Task: estimate the RPBE on r²SCAN geometries result for vacancy-mediated Ir diffusion in cubic OsAl [Pm-3m] (Al-site substitutional–vacancy pair, vacancy also on the Al site) (remark: the same calculation in r2SCAN missed its lab check; an upper bound).
Answer: Q at fixed vacancy concentration 3.23 eV

Task: estimate the DD-r²SCAN result for the complex formed by a Ca atom occupying a Ga lattice site and a Cd atom occupying a Ga lattice site (Ca_Ga–Cd_Ga) in GaN (minimum-energy configuration at every charge state) (remark: the spin is unsure; not checked against measurements).
Answer: lowest principal value of the elastic dipole tensor for q = +1, EF = E_VBM (positive = expansive) 21.1 eV, elastic dipole tensor, middle principal component, q = +1, EF at VBM, positive if the defect expands the lattice 25.6 eV and largest principal elastic dipole component, q = +1, Fermi level referenced to and set at the VBM (positive sign for lattice dilation) 32.1 eV

Q: What does ωB97X-D3(BJ) give for the gas-phase protolysis Pt(CH3)2(cod) + H2O2 → Pt(CH3)(OOH)(cod) + CH4 (cod: 1,5-cyclooctadiene)?
A: The ΔSr(T = 298 K, P = 1 bar) is -22.2 J/(mol K) and the ΔZPE_rxn is -1.4 kJ mol⁻¹.

Q: What does r²SCAN give for an O atom (bonded to 1 In and 4 Zn; to 4 Zn without the defect; 2.82 Å from the defect) at an O vacancy (charge 0; the missing O was bonded to 2 In and 2 Zn; nearest metals Zn at 2.1 Å, Zn at 2.2 Å, In at 2.3 Å, In at 2.6 Å and Zn at 3.3 Å) in amorphous In-Zn oxide (In:Zn = 1:2) (remark: such values missed their lab check; a learned potential made the glass; the sign means little, as η is near 1)?
A: The ¹⁷O quadrupolar coupling constant C_Q is 2.33 MHz and the ηQ is 0.90.

Q: What does r²SCAN give for heavily doped GaP (F-43m) with 3.12% substitution of Ga by Cd ([Cd] = 7.7×10²⁰ cm⁻³) (periodically doped with neutral impurities, r2SCAN cell parameters from before doping, excluding SOC) (remark: the same calculation in HSE06 missed its lab check)?
A: The optical hole mass with EF shifted rigidly in the undoped host bands to give the same hole count is 0.456 mₑ and the unscreened plasmon energy of the undoped host at matched hole density in the rigid-band approximation (RBA) is 1.53 eV.

Q: What does DD-PBE0 on HSE06 geometries give for the complex formed by a Be atom occupying an Al lattice site and the H interstitial (Be_Al–H_i) in AlN (charge -1, spin 1/2, about Cs symmetry, nucleus: N with 1 Be at 1.86 Å, 3 Al at 1.87 to 1.91 Å and 1 H at 2.01 Å, 2.01 Å from the atom with the most spin, mean of 2 alike) (remark: this charge is never the stable one)?
A: The a_iso(¹⁴N) is 19.2 MHz, the nitrogen-14 anisotropic hyperfine parameter (A∥ − a)/2 is 4.59 MHz, the ¹⁴N nuclear quadrupole coupling constant is 0.34 MHz and the integrated spin magnetization in the atom's Voronoi volume is 0.086 electrons.

Task: estimate the r²SCAN on HSE06 geometries result for Re at a substitutional site (Re_C) in cubic diamond (C) (charge +1, spin 1, about Td symmetry, nucleus: C with 4 C at 1.52 to 1.55 Å, 3.93 Å from the atom with the most spin, mean of 12 alike) (remark: in a test radical the isotropic part was over 25% off the all-electron value).
Answer: ¹³C Fermi contact term a 1.66 MHz and anisotropic ¹³C HFC A_aniso (A∥ = A_iso + 2A_aniso) 0.54 MHz

Task: estimate the r²SCAN ΔSCF on r²SCAN+rVV10 geometries result for a Si atom (in Br3Si; bonded to 3 Br, and to 2 O of the surface) of reacted SiBr4 (split into Br3Si (on Hf and O) and Br (on Hf)) on hydroxylated monoclinic HfO2(-111) surface (2.3 terminal OH/nm², 2.3 bridging OH/nm²) (areal coverage of 0.76 per square nanometer) (remark: not checked against measurements; other products may be lower).
Answer: Si 2p3/2 binding energy shift relative to Si bonded to 4 Br in gas-phase SiBr4 -1.51 eV, Si 2p3/2 initial-state shift vs. Si bound to 4 Br in SiBr4(g) -0.50 eV and final-state component ΔE_final of the Si 2p3/2 shift from Si bonded to 4 Br in SiBr4 gas -1.01 eV